HSE06 on r²SCAN geometries gives an O atom (bonded to 2 Ga and 1 Zn; 3.64 Å from the defect) at interstitial H (charge -1; as a hydroxyl; nearest metals Ga at 2.4 Å, Ga at 2.7 Å, Ga at 2.7 Å, In at 2.7 Å and In at 2.8 Å) in a-In–Ga–Zn–O with cation ratio In:Ga:Zn = 1:3:2 (remark: such values missed their lab check; a learned potential made the glass; metals trap two of the electrons, and in HSE06 such forms are almost never as stable as charge +1) a ¹⁷O quadrupolar coupling constant C_Q of 4.56 MHz.
r²SCAN with half a core hole predicts that an O atom (neighbours In at 2.03 Å (which has 6 O), In at 2.09 Å (5 O), In at 2.16 Å (6 O)) in amorphous In-Ga oxide (In:Ga = 3:1) (defect-free, quenched sample 7, 1 eV broadening, energy scale calibrated to ZnO's measured peak) (remark: such values missed their lab check; a learned potential made the glass) has an onset energy of the oxygen K-edge NEXAFS spectrum at the 0.25 Mb level of 531.12 eV, an O K-edge XAS intensity-weighted average energy (IWAE, 528–548 eV) of 538.14 eV, a photon energy of the 1st of 3 absorption maxima at the oxygen K edge of 533.2 eV, an O K-edge XAS peak position (peak 2 of 3) of 537.9 eV and an oxygen K-edge NEXAFS peak position (3rd peak out of 3) of 542.2 eV.